We ran DFT-r2SCAN on PdCuBa2O4 [P21/m, monoclinic] (metal: Li) and found that its onset voltage of reduction relative to lithium is 2.51 V and its theoretical Li capacity of the first reduction plateau is 21 mAh/g.